First-principles data

Q: What does RPBE on rescaled PBEsol geometries give for the close-packed A-type step (square microfacet) on the N-terminated (111) surface of titanium nitride (Fm3̄m, no. 225) (single-height unreconstructed steps separated by 4.3 Å terraces on (113), edge termination ranked second in stability by PBEsol at the centre of the chemical potential window, lowest coordination number 3 on Ti, 1.3 N atoms missing per period with respect to bulk and terraces) (remark: the same calculation in r2SCAN+rVV10 missed its lab check; the unreconstructed terrace may be unstable against steps)?
A: The ledge energy per edge period with μ at the mean of its pure-element bounds is -257 meV, the ledge energy per unit length at the centre of the chemical potential window set by the pure elements is -85.1 meV/Å, the E_step per period (Ti-rich, μ_Ti = μ of pure Ti) is -2303 meV and the E_step per period (N-rich, μ_N = μ of pure N) is 1789 meV.

Q: What does r2SCAN + Landauer transport give for Ni substituting for Co at the Σ11 (113)[11̄0] symmetric tilt grain boundary in fluorite CoSi₂ (solute coverage 2.13 atoms/nm²) (remark: this method missed its lab check on pure metals' clean boundaries; the solute hardly binds there; the solute's site lies off the boundary plane; may not be converged)?
A: The impurity-induced excess boundary resistance (resistance × area) is 0.22 fΩ m², the resistance-area product is 2.20 fΩ m², the ⟨R⟩, average electron reflection probability is 63.9 % and the G/A (Landauer) is 0.2899 ×10¹⁵ S/m².

Q: What does rev-vdW-DF2 give for the surface reaction MoO₂Cl₂(ad) → MoOCl₂(ad) + O(ad) on the Si termination of tetragonal MoSi₂(112) in the presence of preadsorbed Si (16.9 atoms per nm²) (lateral cell area: 1.24 nm²) (remark: the layer has a lower arrangement that the search missed; the saddle has no imaginary mode on a rigid slab; the surface itself rearranges; counts from the reactant's rearranged layer; the top may be too high, as its layer is in a higher form than the reactant's; the saddle is mainly another motion than the bond's breaking; further bonds break past the saddle)?
A: The r(Mo···O) of the scissile bond in the transition structure is 2.38 Å, the transition-state net Bader charge of the adsorbate is -3.26 e and the ΔZPE‡ (forward) is 0.00 eV.

Q: What does harmonic transition-state theory on r2SCAN+rVV10//rev-vdW-DF2 give for the F-transfer step from adsorbed BF₂ to the Ru(0001) surface, BF₂* → BF* + F* (remark: the same calculation in rev-vdW-DF2 missed its lab check on barriers)?
A: The log10 of the forward rate constant in s⁻¹ at 200 °C is 5.2, the log10 of the forward rate constant in s⁻¹ at 300 °C is 6.5, the log10 of the forward rate constant in s⁻¹ at 400 °C is 7.5 and the log10 of the reverse reaction rate per site in s⁻¹ at unit coverages and 300 °C is 7.3.

Q: What does HSE06 on r2SCAN geometries give for an O atom (bonded to 3 Ga at 1.81 to 2.05 Å) in amorphous Ga₂O₃ (a-Ga₂O₃) (pristine, quenched model 3) (remark: such values missed their lab check; a learned potential made the glass)?
A: The ¹⁷O quadrupole coupling constant (C_Q) is 5.11 MHz.

Q: What does HSE06 (partly with r2SCAN force constants) + T-matrix and Boltzmann transport give for a substitutional Sb impurity at the Ga site in hexagonal gallium nitride (defects of charge +2 at 1×10²⁰ cm⁻³, no scattering by free electrons or holes, mean over crystal directions) (remark: the same calculation in r2SCAN missed its lab check on dopants that give free carriers; the defect's scattering is probably a little low)?
A: The κ_lat at 300 K with boundary scattering (L = 20 nm) is 17.4 W/(m K), the κ_lat at 300 K with boundary scattering (L = 100 nm) is 40.9 W/(m K) and the κ_lat at 300 K with boundary scattering (L = 1000 nm) is 84.8 W/(m K).

Task: estimate the ωB97X-D3(BJ) result for gaseous HiPr-fmd⁺ (doublet, cation of: N,N'-diisopropylformamidine).
Answer: minimum C-H bond length 1.100 Å, length of the longest C–H bond 1.106 Å, shortest C–C bond length 1.534 Å, longest C–C bond distance 1.541 Å, minimum C-N bond length 1.317 Å and length of the longest C–N bond 1.473 Å

Task: estimate the ωB97X-D3(BJ) result for an intermediate of the gas-phase ligand exchange MoF6 + BCl3 → MoClF5 + BCl2F (singlet, with both the old and the new bonds).
Answer: r(B–F) for the bond made in the reaction 1.45 Å and boron-fluorine bond order from Mayer analysis for the bond that the reaction forms 0.77

Q: What does r2SCAN+rVV10 give for the etch step (*O)2ZrF2 + HF(g) + H2O(g) → (*O)ZrF3···*OH + H2O(g) (HF adding across the Zr-O back bond, with H2O as the proton's relay; once the site has reacted with 1 HF; Zr in place of the reacting Si atom; the site also has a dative bond to *OH) on α-cristobalite SiO2(101) with 4.9 single silanols per nm² (1.63 nm² cell) (remark: so low a frequency is only rough)?
A: The ν_imag(TS) (lower bound) is 41 cm-1.

Q: What does HSE06 ΔSCF give for an O atom (bonded to 1 Si at 1.67 Å, 1 Zr at 2.03 Å and 1 Hf at 2.32 Å; 2.0 Å from the defect's centre; 0.1 Å into the amorphous SiO2 from the interface) at an O vacancy (charge 0; 0.3 Å into the orthorhombic Hf0.5Zr0.5O2 from the interface) in a stack of interface model of orthorhombic Hf₀.₅Zr₀.₅O₂(100) on a-SiO₂ (remark: atoms' shifts narrowly missed their lab check; one small model of the interface; the alloy is an ordered stand-in)?
A: The O 1s core-level shift (CLS) referenced to the same atom in the defect-free cell is -0.34 eV.

Task: estimate the DFT-r2SCAN result for interstitial F in TaSi2 (P6222) (another low site, F next to 2 Si and 1 Ta, 1.16 Å from the nearest ideal Si site).
Answer: Bader charge on F -1.02 e and F Bader volume 8.5 Å^3

Task: estimate the rev-vdW-DF2 result for O₂_S in free-standing monolayer 1T-HfS₂ (remark: not checked against measurements).
Answer: formation energy in the neutral charge state with gas-phase O₂ and α-S as references -3.82 eV

Task: estimate the DFT-r2SCAN result for an In atom (bonded to 5 O; 2.75 Å from the defect) at interstitial H (charge +1; as a hydroxyl; nearest metals Zn at 2.4 Å, Ga at 2.5 Å, In at 2.6 Å, In at 2.7 Å and In at 2.7 Å) in amorphous In-Ga-Zn oxide (In:Ga:Zn = 2:1:1) (remark: not checked against measurements; a learned potential made the glass; without the cell's charged background, about 0.2 eV higher per unit of positive charge; with the core hole its sign may differ).
Answer: initial-state chemical shift of the In 1s binding energy from its mean in the defect-free film 0.23 eV and initial-state contribution to the In 1s binding energy shift, referenced to the same atom with no defect present 0.16 eV

Task: estimate the harmonic transition-state theory on optB88-vdW//rev-vdW-DF2 result for the reaction BHCl2* → BCl2* + H* on Co(0001) (remark: the same calculation in rev-vdW-DF2 missed its lab check on barriers).
Answer: log10 of the forward rate constant in s⁻¹ at 200 °C 11.3, log10 of the forward rate constant in s⁻¹ at 300 °C 11.8, log10 of the forward rate constant in s⁻¹ at 400 °C 12.1, log10 of the reverse reaction rate per site in s⁻¹ at unit coverages and 300 °C 12.3 and log10 of the reactive sticking probability at 300 °C 0.0

Task: estimate the one-shot HSE06 on r2SCAN+rVV10 orbitals and geometries result for an isolated slab with 8 metal-atom layers built from bulk P42/nmc ZrO₂ in the (112) orientation (hkl in the 3.6 × 3.6 × 5.2 Å cell setting, 2 H₂O/37 Å² adsorbed on each face) (remark: not checked against measurements; it may have no barrier to the lower form; sensitive to the arrangement of H; only metastable).
Answer: ionization energy shift with respect to the bare film (referenced to the bulk band edge, average of both faces) 0.72 eV

Task: estimate the rev-vdW-DF2 result for free-standing 2H-MoS₂ monolayer with an adsorbed Fe atom (remark: such values missed their lab check).
Answer: (+2/+1) charge transition level above the VBM -0.84 eV, (+2/+1) charge transition level below the CBM 2.57 eV, vacuum-aligned ε(+2/+1) -7.00 eV, (+1/0) charge transition level above the VBM 0.62 eV, (+1/0) charge transition level below the CBM 1.11 eV and vacuum-aligned ε(+1/0) -5.54 eV

Task: estimate the B2GP-PLYP-D3(BJ)//ωB97X-D3(BJ) result for the gas-phase dissociative electron attachment e⁻ + InMePh → InPh + CH3⁻ (remark: not checked against measurements).
Answer: 0 K thermochemical limit for the reaction 0.99 eV

Q: What does r2SCAN+rVV10 give for an inhibitor layer of (dimethylamino)dimethyl(octyl)silane (bound by SiMe2(nOct)(NMe2) + H* → SiC10H23* + C2H7N) on a-Al₂O₃ slab with 7.2 surface OH per nm² (grafting density 0.9 molecules/nm², 1.11 nm² simulation cell) (remark: one patch of a glass that a learned potential made; the slab has a lower form)?
A: The average Si-O bond length to the surface is 1.65 Å, the average total Bader charge of the largest chemisorbed fragment of a molecule is 0.84 e and the difference in cell dipole moment, inhibited minus uninhibited surface (positive if its positive end points outward) is 0.00 e Å.

Task: estimate the a mean-field microkinetic model on rev-vdW-DF2 (worse than guessing on published processes) result for thermal ALD of NbSi2 on Si-terminated NbSi2(10-12) from NbH3Cp2, then SiH3CH3 (doses: 10 Pa for 2 s then 100 Pa for 10 s, with 5 s purges) (remark: this model missed its lab check; the model has no sink for the precursor's carbon, so any that stays limits growth; saturation is unsure, as dense layers rebuild the surface; no growth of NbSi2, with solid SiC favoured; that may be false, as this functional puts deposition too far uphill; not yet steady).
Answer: net number of Nb atoms deposited per unit area per cycle at 400 °C 0.00 atoms/nm² and net number of Si atoms deposited per unit area per cycle at 400 °C 0.00 atoms/nm²

Q: What does HSE06 on r2SCAN+rVV10 geometries give for a 3-layer stack of WSe2 in AbA CaC AbA stacking (sites lettered from the bottom, anions in capitals) (remark: not checked against measurements)?
A: The VB edge position at Γ relative to E_vac on the upper side is -5.330 eV, the VBM weight on layer 1 from the bottom is 22 %, the VBM weight on layer 2 from the bottom is 56 %, the VBM weight on layer 3 from the bottom is 22 %, the conduction band edge Ec at 0.53 of the Γ–K distance from the zone center, relative to the vacuum level on the upper side is -3.555 eV and the proportion of the conduction-band-edge state localised in layer 1 from the bottom is 23 %.

Task: estimate the ωB97M-V/C-PCM//B3LYP-D4 result for the aqueous oxidation of the Si-B bond of Si(OH)3-BH3⁻ (a cluster model of boron-doped silicon) by H2O2 (3 further explicit waters, etchant at 1 mol/L, one-step oxidation) (remark: this method missed its lab check; the change with temperature is unreliable; B3LYP-D4 and ωB97M-V disagree, so the saddle may be misplaced; probably too high, as this functional overestimates saddles with a long O-O bond).
Answer: log10(k_Eyring/s⁻¹) per bond at 80 °C with 1 mol/L etchant -8.6

Task: estimate the harmonic transition-state theory on RPBE//rev-vdW-DF2 result for the H-transfer step from adsorbed SiH₃OH to the Mo(110) surface, SiH₃OH* → SiH₂OH* + H* (remark: it probably has a faster way to split).
Answer: log10 of the forward rate constant in s⁻¹ at 200 °C 9.4, log10 of the forward rate constant in s⁻¹ at 300 °C 9.9, log10 of the forward rate constant in s⁻¹ at 400 °C 10.3, log10 of the reverse reaction rate per site in s⁻¹ at unit coverages and 300 °C 6.7 and log10 of the reactive sticking probability at 300 °C 0.0

Q: What does PBEsol on r2SCAN+rVV10 geometries give for a free-standing (111) film of 4 cation layers cut from non-polar orthorhombic (Pbcn) Hf0.5Zr0.5O2 (indexed on a 4.9 × 5.7 × 5.2 Å cell, Hf and Zr in alternate planes, bare) (remark: not checked against measurements; it may have no barrier to the lower form; only metastable)?
A: The γ_surf (mean of both faces) is 1.3 J/m^2, the energy difference E − Em (m: bulk monoclinic P21/c phase) is 637.6 meV per cation and the magnitude of the vacuum potential step across the slab is 0.11 eV.

Task: estimate the rev-vdW-DF2 result for one scandium atom on an unsupported, defect-free monolayer of 1H-NbS₂ (at the first-order saddle point of the penetration path).
Answer: energy required to deform the sheet 5.57 eV